Computed values

Rb4SeS4 (No. 215) was studied in MACE-MPA-0 (machine-learned potential), where its formation enthalpy equals -0.68 eV atom⁻¹. MgPbSn (No. 69) was studied in r²SCAN, where its average volume per atom equals 26.4 Å³/atom. Within MS2, Cs2Sn2Cl3Br3 (No. 25) ((001) biaxial strain, ε = -1.2%) is found to have an electron band mass of 0.25 m_0. Within HSE, a two-dimensional (2D) nanosheet of cobalt(II) bromide (biaxial strain ε_∥ = +1.5%) is found to have a net spin moment of 1.00 μB/atom.